Pt6CuSb (I4/mmm) by r²SCAN+SOC -> average DOS within approximately ±0.4 eV of the Fermi level 0.693 states/eV per atom
InAl7As7P (Cm) by DFT (PBEsol) (remark: doubtful) -> conduction-band effective mass 0.32 m0
TiNb2Cd (P42/mmc) by PET-OMat-S (machine-learned potential) -> K_0 125 GPa
Sc₃C₂ (P3̄m1) by RPA@r²SCAN -> ΔE_f -0.56 eV per atom
ZnSiSbAs (I2₁2₁2₁) by r2SCAN meta-GGA -> atomic volume 24.4 A^3/atom
PbSi₅C₃Ge₃ (P3m1) by PET-MAD-S 1.6 (machine-learned potential) -> ΔE_f 0.27 eV per atom
NiPt (P2₁3) by HSE06 hybrid DFT -> calculated bandgap energy 0.00 eV [expt.: Pt0.5Ni0.5 (alloy, disordered fcc, Fm-3m): band gap 0 eV (a metal, no gap)]
BiCuBaS₃ (P2₁/m), ε = +1.5% along [010], all other strain components zero by HSE06 hybrid DFT -> calculated lowest direct bandgap 1.800 eV
HfBi₂CaO₆ (P6̄m2) by DFT (PBEsol) -> lowest photon energy hν with α ≥ 10 μm⁻¹ 2.766 eV, reflectivity at 589 nm 21.97 %, n(589 nm) 2.760, k (589 nm) 0.103, n(193 nm) 1.838, k (193 nm) 1.460
MnPt4Pd3 (I4/mmm) by r²SCAN+SOC -> magnetic moment 0.67 μB/atom
1T-NbTe2 (P-3m1), -0.8% uniaxial strain along [11-20] by HSE06+D3(BJ) -> average DOS within approximately ±0.2 eV of the Fermi level 0.485 states/eV per atom, mean carrier speed at the Fermi energy 5.929 10⁵ m/s, E_strain 0.611 meV atom⁻¹, uniaxial stress (tension positive) -0.916 GPa
Cu3AgTiTe4 (I222) by HSE06 hybrid DFT -> calculated lowest direct bandgap 1.841 eV
wurtzite indium monoantimonide (P6₃mc) by r2SCAN meta-GGA -> lowest zone-center optical phonon frequency (negative if imaginary) 32.10 cm-1
Zr2NiGeSi (C2/m), -1.2% biaxial strain in the (001) plane by r2SCAN meta-GGA -> atomic volume 16.2 A^3/atom
CdMgH₄F₈ (F222) by HSE06 hybrid DFT -> atomic volume 9.5 A^3/atom
C₂Cl₄N₃As (Cmcm), at the lattice parameters of C₂Cl₄N₃P by r²SCAN+D3(BJ) -> conduction-band effective mass 1.29 m0